DFT results

Crystal & Functional & Remark & Result \\
\hline
GaAs(110) [F$\bar{4}$3m] on a ScAlO$_{3}$(100) [Pnma] substrate & r2SCAN+rVV10 with HSE06 band edges & - & band offset VBM(GaAs) − VBM(ScAlO$_{3}$) 3.44 eV; band offset CBM(GaAs) − CBM(ScAlO$_{3}$) -1.79 eV \\
ThO$_{2}$(111) [Fm$\bar{3}$m] on a Si$_{3}$N$_{4}$(0001) [P6$_{3}$/m] substrate & r2SCAN+rVV10 with HSE06 band edges & - & band offset VBM(ThO$_{2}$) − VBM(Si$_{3}$N$_{4}$) -2.48 eV; band offset CBM(ThO$_{2}$) − CBM(Si$_{3}$N$_{4}$) -2.24 eV \\
ZrS$_{2}$(0001) [P$\bar{3}$m1] on an AgCd$_{2}$GaS$_{4}$(110) [Pmn2$_{1}$] substrate & r2SCAN+rVV10 with HSE06 band edges & - & band offset VBM(ZrS$_{2}$) − VBM(AgCd$_{2}$GaS$_{4}$) -0.495 eV; band offset CBM(ZrS$_{2}$) − CBM(AgCd$_{2}$GaS$_{4}$) -1.05 eV \\
K$_{2}$SnCl$_{6}$(100) [Fm$\bar{3}$m] on a K$_{2}$PdCl$_{4}$(001) [P4/mmm] substrate & r2SCAN+rVV10 with HSE06 band edges & - & band offset VBM(K$_{2}$SnCl$_{6}$) − VBM(K$_{2}$PdCl$_{4}$) -1.09 eV; band offset CBM(K$_{2}$SnCl$_{6}$) − CBM(K$_{2}$PdCl$_{4}$) -0.446 eV \\
Fm-3m SrSe(100) on R-3m RbTbSe2(10-14) & r2SCAN+rVV10 with HSE06 band edges & 4f levels left out & band offset VBM(SrSe) − VBM(RbTbSe$_{2}$) -0.249 eV; band offset CBM(SrSe) − CBM(RbTbSe$_{2}$) 0.153 eV \\
P-3m1 Nd2O3(01-11) on P2/c ScTaO4(010) & r2SCAN+rVV10 with HSE06 band edges & 4f levels left out & band offset VBM(Nd$_{2}$O$_{3}$) − VBM(ScTaO$_{4}$) 1.28 eV; band offset CBM(Nd$_{2}$O$_{3}$) − CBM(ScTaO$_{4}$) 0.758 eV \\
AgBr(100) [Fm$\bar{3}$m] on a CdS(100) [F$\bar{4}$3m] substrate & r2SCAN+rVV10 with HSE06 band edges & - & band offset VBM(AgBr) − VBM(CdS) 0.127 eV; band offset CBM(AgBr) − CBM(CdS) -0.0386 eV \\
PbTe(110) [Fm$\bar{3}$m] on an InSb(110) [F$\bar{4}$3m] substrate, lattice match 2 & r2SCAN+rVV10 with HSE06 band edges & - & band offset VBM(PbTe) − VBM(InSb) -0.396 eV \\
GaP(110) [F$\bar{4}$3m] on a MoO$_{3}$(100) [Pnma] substrate & r2SCAN+rVV10 with HSE06 band edges & - & band offset VBM(GaP) − VBM(MoO$_{3}$) 2.26 eV; band offset CBM(GaP) − CBM(MoO$_{3}$) 1.27 eV \\
F-43m ZnS(110) on Fm-3m K2Se(111), fit 2 & r2SCAN+rVV10 with HSE06 band edges & - & band offset VBM(ZnS) − VBM(K$_{2}$Se) -2.39 eV; band offset CBM(ZnS) − CBM(K$_{2}$Se) -1.95 eV \\
Ba$_{2}$PbO$_{4}$(110) [I4/mmm] on a CdTe(110) [F$\bar{4}$3m] substrate & r2SCAN+rVV10 with HSE06 band edges & - & band offset VBM(Ba$_{2}$PbO$_{4}$) − VBM(CdTe) -1.65 eV; band offset CBM(Ba$_{2}$PbO$_{4}$) − CBM(CdTe) -0.534 eV \\
Ar(110) [Fm$\bar{3}$m] on a BaSb$_{2}$O$_{6}$(10$\bar{1}$2) [P$\bar{3}$1m] substrate, lattice match 2 & r2SCAN+rVV10 with HSE06 band edges & - & band offset VBM(Ar) − VBM(BaSb$_{2}$O$_{6}$) -2.36 eV; band offset CBM(Ar) − CBM(BaSb$_{2}$O$_{6}$) 3.18 eV \\
Y$_{2}$O$_{3}$(110) [Ia$\bar{3}$] on a GeTe(11$\bar{2}$0) [R3m] substrate & r2SCAN+rVV10 with HSE06 band edges & - & band offset VBM(Y$_{2}$O$_{3}$) − VBM(GeTe) -3.34 eV; band offset CBM(Y$_{2}$O$_{3}$) − CBM(GeTe) 1.63 eV \\
InP(100) [F$\bar{4}$3m] on a Te(10$\bar{1}$0) [P3$_{1}$21] substrate & r2SCAN+rVV10 with HSE06 band edges & - & band offset VBM(InP) − VBM(Te) -1.30 eV; band offset CBM(InP) − CBM(Te) -0.325 eV \\
GdAlO$_{3}$(100) [Pnma] on a SiO$_{2}$(10$\bar{1}$0) [P3$_{2}$21] substrate, lattice match 2 & r2SCAN+rVV10 with HSE06 band edges & 4f levels left out & band offset VBM(GdAlO$_{3}$) − VBM(SiO$_{2}$) 1.50 eV; band offset CBM(GdAlO$_{3}$) − CBM(SiO$_{2}$) 0.471 eV \\
ZrSe$_{2}$(0001) [P$\bar{3}$m1] on a Bi$_{2}$Te$_{3}$(0001) [R$\bar{3}$m] substrate & r2SCAN+rVV10 with HSE06 band edges & - & band offset VBM(ZrSe$_{2}$) − VBM(Bi$_{2}$Te$_{3}$) -0.385 eV; band offset CBM(ZrSe$_{2}$) − CBM(Bi$_{2}$Te$_{3}$) 0.199 eV \\
Fm-3m CaF2(110) on Fm-3m AgCl(110), fit 3 & r2SCAN+rVV10 with HSE06 band edges & - & band offset VBM(CaF$_{2}$) − VBM(AgCl) -4.48 eV; band offset CBM(CaF$_{2}$) − CBM(AgCl) 2.65 eV \\
MgPSe$_{3}$(0001) [R$\bar{3}$] on a MoTe$_{2}$(0001) [P6$_{3}$/mmc] substrate & r2SCAN+rVV10 with HSE06 band edges & - & band offset VBM(MgPSe$_{3}$) − VBM(MoTe$_{2}$) -1.43 eV; band offset CBM(MgPSe$_{3}$) − CBM(MoTe$_{2}$) 0.366 eV \\
MgF$_{2}$(100) [P4$_{2}$/mnm] on an Y$_{2}$SiO$_{5}$(20$\bar{1}$) [C2/c] substrate, lattice match 2 & r2SCAN+rVV10 with HSE06 band edges & - & band offset VBM(MgF$_{2}$) − VBM(Y$_{2}$SiO$_{5}$) -3.16 eV; band offset CBM(MgF$_{2}$) − CBM(Y$_{2}$SiO$_{5}$) -0.0837 eV \\
Ia-3d Y3Al5O12(110) on F-43m CdS(110) & r2SCAN+rVV10 with HSE06 band edges & - & band offset VBM(Y$_{3}$Al$_{5}$O$_{12}$) − VBM(CdS) -1.62 eV; band offset CBM(Y$_{3}$Al$_{5}$O$_{12}$) − CBM(CdS) 2.52 eV \\
SrSe(100) [Fm$\bar{3}$m] on a Ca$_{4}$As$_{2}$O(001) [I4/mmm] substrate & r2SCAN+rVV10 with HSE06 band edges & - & band offset VBM(SrSe) − VBM(Ca$_{4}$As$_{2}$O) -1.17 eV; band offset CBM(SrSe) − CBM(Ca$_{4}$As$_{2}$O) -0.0926 eV \\
P4/nmm LaOF(100) on Pm-3m SrTiO3(100), fit 2 & r2SCAN+rVV10 with HSE06 band edges & - & band offset VBM(LaOF) − VBM(SrTiO$_{3}$) -0.150 eV; band offset CBM(LaOF) − CBM(SrTiO$_{3}$) 2.91 eV \\
LiCl(100) [Fm$\bar{3}$m] on an InTaO$_{4}$(110) [P2/c] substrate & r2SCAN+rVV10 with HSE06 band edges & - & band offset VBM(LiCl) − VBM(InTaO$_{4}$) 0.474 eV; band offset CBM(LiCl) − CBM(InTaO$_{4}$) 3.01 eV \\
ZnSe(110) [F$\bar{4}$3m] on a BeS(110) [F$\bar{4}$3m] substrate & r2SCAN+rVV10 with HSE06 band edges & - & band offset VBM(ZnSe) − VBM(BeS) 1.03 eV; band offset CBM(ZnSe) − CBM(BeS) -0.709 eV \\
GaAs(110) [F$\bar{4}$3m] on a BaTiO$_{3}$(110) [P4mm] substrate & r2SCAN+rVV10 with HSE06 band edges & - & band offset VBM(GaAs) − VBM(BaTiO$_{3}$) 3.33 eV; band offset CBM(GaAs) − CBM(BaTiO$_{3}$) 1.35 eV \\
BaTiO$_{3}$(110) [P4mm] on a KNbO$_{3}$(010) [Amm2] substrate, lattice match 2 & r2SCAN+rVV10 with HSE06 band edges & - & band offset VBM(BaTiO$_{3}$) − VBM(KNbO$_{3}$) 0.392 eV; band offset CBM(BaTiO$_{3}$) − CBM(KNbO$_{3}$) 0.386 eV \\
GeF$_{2}$(011) [P2$_{1}$2$_{1}$2$_{1}$] on a CdTe(110) [F$\bar{4}$3m] substrate & r2SCAN+rVV10 with HSE06 band edges & - & band offset VBM(GeF$_{2}$) − VBM(CdTe) -2.06 eV; band offset CBM(GeF$_{2}$) − CBM(CdTe) 1.79 eV \\
YPO$_{4}$(110) [I4$_{1}$/amd] on a CuInO$_{2}$(01$\bar{1}$2) [R$\bar{3}$m] substrate, lattice match 2 & r2SCAN+rVV10 with HSE06 band edges & - & band offset VBM(YPO$_{4}$) − VBM(CuInO$_{2}$) -3.32 eV; band offset CBM(YPO$_{4}$) − CBM(CuInO$_{2}$) 2.86 eV \\
Li$_{2}$O(111) [Fm$\bar{3}$m] on a MoSe$_{2}$(0001) [P6$_{3}$/mmc] substrate & r2SCAN+rVV10 with HSE06 band edges & - & band offset VBM(Li$_{2}$O) − VBM(MoSe$_{2}$) -0.455 eV; band offset CBM(Li$_{2}$O) − CBM(MoSe$_{2}$) 4.81 eV \\
Li$_{2}$CeN$_{2}$(0001) [P$\bar{3}$m1] on an InSe(0001) [R3m] substrate & r2SCAN+rVV10 with HSE06 band edges & - & band offset VBM(Li$_{2}$CeN$_{2}$) − VBM(InSe) 0.898 eV; band offset CBM(Li$_{2}$CeN$_{2}$) − CBM(InSe) 2.45 eV \\
MgI$_{2}$(0001) [P$\bar{3}$m1] on a ZrO$_{2}$(101) [P4$_{2}$/nmc] substrate & r2SCAN+rVV10 with HSE06 band edges & - & band offset VBM(MgI$_{2}$) − VBM(ZrO$_{2}$) 1.34 eV; band offset CBM(MgI$_{2}$) − CBM(ZrO$_{2}$) -0.216 eV \\
ZnV$_{2}$O$_{6}$(001) [C2/m] on an Al$_{2}$O$_{3}$(01$\bar{1}$2) [R$\bar{3}$c] substrate & r2SCAN+rVV10 with HSE06 band edges & - & band offset VBM(ZnV$_{2}$O$_{6}$) − VBM(Al$_{2}$O$_{3}$) -0.194 eV; band offset CBM(ZnV$_{2}$O$_{6}$) − CBM(Al$_{2}$O$_{3}$) -4.81 eV \\